DFT results

Within PET-OMat-S (machine-learned potential), Sn$_{3}$Si [P6$_{3}$mc] (remark: without LO-TO splitting) is found to have a maximum zone-center phonon frequency (no LO-TO splitting) of 312 cm-1.

Within r²SCAN+rVV10, InGaSeTe [P$\bar{3}$m1] (ε$_{biax}$ = +1% in the (0001) plane) (remark: without LO-TO splitting) is found to have a maximum zone-center phonon frequency (no LO-TO splitting) of 253 cm-1.

TaMoN2Br2 [P-6m2] was studied in PBE+D3(BJ) (remark: without LO-TO splitting), where its maximum zone-center phonon frequency (no LO-TO splitting) equals 607 cm-1.

NbTi3O8 [C222] was studied in SevenNet-0 (machine-learned potential) (remark: without LO-TO splitting), where its maximum zone-center phonon frequency (no LO-TO splitting) equals 664 cm-1.

Within MACE-MPA-0 (machine-learned potential), ReNiGe [F$\bar{4}$3m] (remark: without LO-TO splitting) is found to have a maximum zone-center phonon frequency (no LO-TO splitting) of 194 cm-1.

PbSi$_{2}$N$_{4}$ [P2$_{1}$/m] was studied in GFN1-xTB (tight binding) (remark: without LO-TO splitting), where its maximum zone-center phonon frequency (no LO-TO splitting) equals 930 cm-1.

WMoS$_{2}$Te$_{2}$ [P$\bar{6}$m2] ([11$\bar{2}$0]–[0001] shear strain: +1.5%) was studied in PBE+D3(BJ) (remark: without LO-TO splitting), where its maximum zone-center phonon frequency (no LO-TO splitting) equals 404 cm-1.

SiGeO$_{4}$ [Cmmm] (uniaxially strained by +3% along [001], zero transverse strain) was studied in PBE (remark: without LO-TO splitting), where its maximum zone-center phonon frequency (no LO-TO splitting) equals 813 cm-1.